DFT results

Crystal; Symmetry; System; Functional; Remark; Result
ScGaO₃; C2/m, No. 12; -; GGA-PBEsol; doubtful; harmonic mean of the directional hole effective masses 1.341 m_e
Pb3SnTi2O9; Cm; -; r²SCAN+SOC; -; harmonic mean of the directional hole effective masses 0.664 m_e
H4NF; P63mc; +1% biaxial strain in the (0001) plane; GGA-PBEsol; doubtful; harmonic mean of the directional hole effective masses 5.481 m_e
CdZnSSe; P3m1, No. 156; +1.5% (0001) biaxial strain, out-of-plane dimension fixed; TASK; -; harmonic mean of the directional hole effective masses 0.489 m_e
Lu₂Sn₂O₇; C2/m, No. 12; -; optB88-vdW; -; harmonic mean of the directional hole effective masses 2.148 m_e
ordered Mg₀.₂₅Zn₀.₇₅O; P3m1, No. 156; under biaxial strain of -0.8% in the (0001) plane; GGA-PBEsol; -; "harmonic mean of the directional hole effective masses 0.629 m_e; elastic strain energy 1.086 meV atom⁻¹; half-trace of the in-plane stress tensor (compression negative) -1.711 GPa"
Ge₂BiAsTe₅; P3m1, No. 156; -; r²SCAN+rVV10; doubtful: the gap is so narrow that the bands may be inverted; harmonic mean of the directional hole effective masses 0.049 m_e
TlPbI3; Cmcm; -; LDA; -; harmonic mean of the directional hole effective masses 0.763 m_e
ordered Mg₀.₄Zn₀.₆O; Imm2, No. 44; under biaxial strain of +0.5% in the (001) plane; GGA-PBEsol; -; "harmonic mean of the directional hole effective masses 1.244 m_e; elastic strain energy 0.147 meV atom⁻¹; half-trace of the in-plane stress tensor (compression negative) 0.470 GPa"
LaAgHf₂O₆; P4/mmm, No. 123; -; GGA-PBEsol; doubtful; harmonic mean of the directional hole effective masses 1.963 m_e
Na₂CuF₄; P2₁/c, No. 14; -; PBE+D3(BJ); doubtful; harmonic mean of the directional hole effective masses 7.001 m_e
Al₃As₂Sb; P3m1, No. 156; -; GGA-PBE; -; harmonic mean of the directional hole effective masses 0.217 m_e